Calculated properties

crystal  symmetry  system  method  remark  result
Co2Ag3Al3  P4/mmm  -  PBEsol  -  crystal density 7.735 g/cm³; mean nearest-neighbour distance 2.543 Å; unit-cell edge length a 3.009 Å; lattice constant c 12.38 Å; average nearest-neighbor distance at the 14-coordinate Ag site 2.841 Å
Zr2MnS4  Fd-3m  spins alternating (001) planes  SCAN+rVV10  -  theoretical band-gap energy 0.0 eV
Co2PtMn  Pmmm  -  r2SCAN  not the ground state; doubtful: it relaxed to a cell whose proportions differ from the given one's by over 8%; without LO-TO splitting  top zone-centre optical mode 270 1/cm
VRu  Imma  -  PET-OMat-S (machine-learned potential)  -  heat of formation -0.2 eV/atom
InGaAl2Sb4  P222  applied [010]–[100] shear of +1.12%  HSE06  -  DOS near EF (about ±0.2 eV) 0.303 states/eV per atom
LaSn2BiO6  R-3  uniaxially strained by +1.5% along [11-20]  r2SCAN  -  cell volume per atom 17 A^3/atom
BaSiTe3  C2/m  -  PBEsol+D3(BJ)  doubtful: it includes the strain energy of another functional's geometry  heat of formation -0.6 eV/atom
C7H7ClO4  P-1  biaxial ε∥ = +3%, (010) plane  PET-OMat-S+D3(BJ) (machine-learned potential)  -  strain energy 1.105 meV per atom; half-trace of the in-plane stress tensor (compression negative) 0.502 GPa
rock-salt TaC  Fm-3m  -  LDA  -  DOS near EF (about ±0.2 eV) 0.313 states/eV per atom; average Fermi velocity 9.573 10⁵ m/s
Rh3Te4  C2/m  -  r2SCAN-L  -  DOS near EF (about ±0.2 eV) 0.501 states/eV per atom
Mo2CrSi6  C222  -  BEEF-vdW  doubtful: the gap is so narrow that the bands may be crossed or inverted  theoretical band-gap energy 0.1 eV
LuFeSi  P4/nmm  -  MACE-MPA-0 (machine-learned potential)  -  elastic stiffness c44 60.02 GPa; polycrystalline Poisson's ratio ν (Hill average) 0.302; longitudinal sound speed in the polycrystalline material 5.061 km s⁻¹; S-wave velocity of the polycrystalline material 2.694 km s⁻¹; θD from elastic constants 349.1 K
Pb3Hg2S4Se  I-4m2  -  PBEsol  -  hole conductivity effective mass (directional harmonic mean) 0.797 m0
Zr3ZnP  Cmcm  -  r2SCAN  doubtful: it relaxed to a cell whose proportions differ from the given one's by over 8%  frequency of the lowest Γ-point optical mode (negative values denote imaginary frequencies) 68.46 1/cm
C7H8O2S  P-1  -  DD-r2SCANH+SOC  -  theoretical min. direct gap 5.389 eV
MnNi7  Fm-3m  at 4 gigapascals  PBEsol  -  magnetic moment 1.0 Bohr magnetons per atom